DFT results

r2SCAN+rVV10 predicts that F1 Se2 Tl1 U1 [P21/m] has an E_hull of 65 meV/atom, an atomization energy per atom of 4.72 eV per atom, a mass density of 7.33 g cm⁻³ and an E_form (SOC) of -1.762 eV per atom.
r2SCAN+rVV10 predicts that K2 Li1 Np1 Se4 [P2/m] has an E_hull of 89 meV/atom, an atomization energy per atom of 3.80 eV per atom, a mass density of 4.83 g cm⁻³ and an E_form (SOC) of -1.413 eV per atom.
r2SCAN meta-GGA gives Ba1 Mo6 Se8 [R-3] a CIELAB lightness of 69, a CIELAB red-green coordinate a* of -4, a CIE 1976 b* coordinate of -1 and a chroma (C*_ab) of 5.
HSE06 hybrid DFT gives Co3 Mg1 O6 [C2] a largest magnitude of the magnetisation integrated over one Co-centred atomic sphere of 1.04 Bohr magnetons.
r2SCAN+U gives Ba2NdMoO6 [P-1] a C44 of 46.5 GPa, a C55 of 49.9 GPa, a C66 of 78.2 GPa, a C14 of 2.5 GPa, a C15 of -7.5 GPa and a C16 of -11.3 GPa.
r2SCAN+rVV10 gives C2H12Cl2N8O10Sr [P-1] a density-of-states mass of conduction electrons of 0.76 mₑ, an effective density of states for electrons at room temperature of 1.7e+19 cm^-3, an energy difference between the first and second conduction bands of 0.55 eV, a valence band DOS mass of 21 mₑ, a hole effective density of states (Nv) at room temperature of 2.4e+21 cm^-3 and an energy separation between the two highest valence bands of 0.00 eV.
r2SCAN+U shifted to the HSE06 gap predicts that F2 Mn3 O4 [C2/m] has a long-wavelength refractive index of 2.40, an optical permittivity ε_opt of 5.77, an index of refraction at 589 nm of 2.93, an optical anisotropy Δn in the long-wavelength limit of 0.146, a 589 nm birefringence of 0.481 and an energy at which direct absorption first reaches 1 per micrometre of 2.08 eV.
r2SCAN meta-GGA gives Co1 Ni1 Rh1 Ti1 [Pmmm] a saturation magnetization of 0.39 T and a spin polarization at E_F of -54 %.